Within r2SCAN molecular dynamics, the recoil ejection of Ti from the surface of initially bare TiN(100), with N replaced by 2 O at 8.4 per nm² (Ti atom 0.61 Å below the topmost atom, with 4 Ti-O bonds to the surface, 15.6 eV recoil along the outward surface normal, 0.71 nm² cell, 0 K, single trajectory) is found to have a maximum attractive force on the departing Ti atom of 5.43 eV/Å, an outward normal displacement of Ti at peak force of 2.05 Å, a polar ejection angle θ as the Ti clears the surface of 17 degrees, an in-plane kinetic energy of Ti on leaving the surface of 0.07 eV, a kinetic energy in the slab upon escape of the titanium atom of 2.28 eV and a maximum atomic displacement in the slab as the Ti atom clears the surface of 1.80 Å.